With DFT-r2SCAN, we obtain for a (100) slab of CaAu2In2 (thickness t ≈ 9 Å (ordered-cell indices), Sn substitution at the outermost In sites) a DOS within ~0.2 eV of EF of 0.558 states/eV per atom.